r2SCAN+rVV10 run on clean (111) surface of copper, reaction [C4H9S]* + Hf(NMe2)4 → NMe2* + [C4H9S]Hf(NMe2)3* (Hf(NMe2)4 = tetrakis(dimethylamido)hafnium) at a full inhibitor layer of diethyl sulfide (bound by Et2S → C4H9S* + ½ H2; 2.7 per nm²), less one molecule per cell,, 1.48 nm² cell finished: Bader charge of the reacting Cu atom at the transition state = 0.20 e, Bader charge of the reacting S atom at the transition state = -0.23 e, Bader charge of the reacting Hf atom at the transition state = 2.32 e, Bader charge of the reacting N atom at the transition state = -1.14 e
HSE06 ΔSCF on r2SCAN geometries run on amorphous InGaZnO4 of low density (5.24 g/cm³), defect-free, quenched sample 8 (remark: such values missed their lab check; a learned potential made the glass) finished: change in the mean binding-energy difference O 1s less In 3d (relative to crystalline In2O3) = 0.00 eV, change in the mean binding-energy difference O 1s less Ga 2p (relative to crystalline β-Ga2O3) = -0.26 eV, change in the mean binding-energy difference O 1s less Zn 2p (relative to crystalline ZnO) = -0.31 eV
r²SCAN run on amorphous oxide with a metal composition of In:Ga:Zn = 1:2:1, O atom (bonded to 2 In and 1 Ga; 3.80 Å from the defect) at an O vacancy holding one H (charge +1; as H on metal; the missing O was bonded to 1 In and 2 Ga; nearest metals Ga at 1.8 Å, In at 1.9 Å, Ga at 2.2 Å, Ga at 3.6 Å and Ga at 3.7 Å) (remark: such values missed their lab check; a learned potential made the glass; includes a lasting rearrangement of the glass) finished: quadrupole coupling C_Q of ¹⁷O = 5.00 MHz, field-gradient asymmetry η = 0.45
PBEsol ΔSCF on r2SCAN+rVV10 geometries run on distorted, bare (100) slab of cubic TaN, Si atom (in SiH3; bonded to 3 H, and to 2 Ta of the surface; one of 2 alike) of reacted Si2H6 (split into 2 × SiH3 (on Ta)), coverage 0.65 per nm² (remark: its lab check passed, but had no case like this; the thin slab distorts; the surface is metastable, as it has a lower form; the slab is probably too thin, so it may be 0.4 eV off; other products may be lower) finished: core-level Si 2p3/2 binding energy (from the Fermi level, calibrated to one measured line) = 100.15 eV
transition-state theory on optB88-vdW//r2SCAN+rVV10 run on amorphous HfO2 with 6.7 OH per nm², reaction O-[C4H12NSi]* + Hf(MeCp)2Me2 → O-Hf(MeCp)2Me* + [C4H12NSi]Me (Hf(MeCp)2Me2 = dimethylbis(methylcyclopentadienyl)hafnium) at a full inhibitor layer of bis(dimethylamino)dimethylsilane (bound by SiMe2(NMe2)2 + H* → SiC4H12N* + C2H7N; 1.7 per nm²), less one molecule per cell,, 1.19 nm² cell, gas at 10 Pa (remark: not checked against measurements; an unconfirmed saddle; one patch of a glass that a learned potential made; other bonds change too; with estimated vibrations) finished: log10 of the net rate per site in s⁻¹, ignoring competing reactions (150 °C) = -23.4, log10 of the net rate per site in s⁻¹, ignoring competing reactions (250 °C) = -17.2, log10 of the net rate per site in s⁻¹, ignoring competing reactions (350 °C) = -14.8
HSE06 ΔSCF on r2SCAN+rVV10 geometries run on clean α-Al2O3(0001) slab, surface O atom (bonded to 2 Al, and to C of the adsorbate; 0.5 Å above the adsorbate-free surface's top heavy atom) beside reacted CF2 (split into CF (on Al and O) and F (on Al)), coverage 0.73 per nm² (remark: its lab check passed, but had no case like this; other products may be lower) finished: core-level O 1s binding energy (from the vacuum level of the adsorbate-free surface, calibrated to one measured line) = 538.54 eV, core-level O 1s binding-energy shift (relative to the substrate's own line) = 3.30 eV
r²SCAN run on amorphous oxide with a metal composition of In:Ga:Zn = 2:2:1, Ga atom (bonded to 5 O; 2.71 Å from the defect) at interstitial H (charge +1; as a hydroxyl; nearest metals Ga at 2.5 Å, Ga at 2.5 Å, In at 2.6 Å, Ga at 2.7 Å and In at 3.1 Å) (remark: not checked against measurements; a learned potential made the glass; without the cell's charged background, about 0.2 eV higher per unit of positive charge; with the core hole its sign may differ) finished: initial-state Ga 1s binding-energy shift (relative to its element's mean in the defect-free film) = -0.10 eV, initial-state Ga 1s binding-energy shift (relative to the same atom without the defect) = 0.02 eV
r2SCAN+rVV10 run on one Cl atom on free-standing graphene with a six-atom hole (one ring) whose 6 rim atoms each carry one H, where it lands finished: harmonic wavenumber of the guest with the sheet held still (highest mode) = 122 cm-1, harmonic wavenumber of the guest with the sheet held still (2nd highest mode) = 112 cm-1, harmonic wavenumber of the guest with the sheet held still (3rd highest mode) = 105 cm-1
ωB97X-D3(BJ) run on gaseous SnH2(NMe2), name: (dimethylamido)dihydridotin finished: Hirshfeld charge on the Sn atom = 0.30 e, Hirshfeld charge on each lone H on the central Sn = -0.09 e, Hirshfeld charge on the dimethylamido ligand = -0.12 e, Hirshfeld spin population on the Sn atom = 0.61, Hirshfeld spin population on each lone H on the central Sn = 0.08, Hirshfeld spin population on the dimethylamido ligand = 0.24
r2SCAN+rVV10 run on non-crystalline SiO2 with an areal fluorine density of 4.1 atoms nm⁻², reaction F* + MoCl5 → Cl* + MoFCl4, 1.45 nm² cell (remark: this method missed its lab check on barriers; one patch of a glass that a learned potential made; the slab has a lower form) finished: activation barrier (from the adsorbed state) = 1.14 eV, transition-state energy (relative to the separated reactants) = 0.47 eV
B2GP-PLYP-D3(BJ)//ωB97X-D3(BJ) run on gaseous TaH2Cl2, name: dichlorodihydridotantalum (remark: not checked against measurements) finished: vertical ionization energy = 7.88 eV, adiabatic ionization energy = 7.65 eV, vertical electron affinity = 0.99 eV, adiabatic electron affinity = 1.29 eV, anion vertical detachment energy = 1.71 eV
HSE run on Hf1 O4 Zr1 (Pc, No. 7), He_i diffusion, an ordered alloy, path: the lowest for long-range travel within one plane, charge 0 (remark: a rival form or path lies close; not checked against measurements) finished: migration volume (positive if pressure raises the barrier) = -1.7 Å³, slope of the migration barrier with tensile biaxial strain in the (001) plane = 118 meV/%, slope of the migration barrier with tensile strain under uniaxial stress along [100] = 0 meV/%